Computed values

We ran r2SCAN on an O vacancy with 2 N in place of 2 O beside it near the interface of orthorhombic Hf0.5Zr0.5O2(100) on amorphous SiO2 (d = 0.3 Å from interface 1, in the o-Hf₀.₅Zr₀.₅O₂ region) (remark: one site in one model; a metastable level in HSE06; the defect moves or rebonds away from this site; a nearby site is lower; a lower state of another sort isn't counted; includes a wider rearrangement of the stack; the same calculation in HSE06 missed its lab check) and found that its (+5/+4) charge transition level above the VBM of orthorhombic Hf₀.₅Zr₀.₅O₂ is 1.66 eV.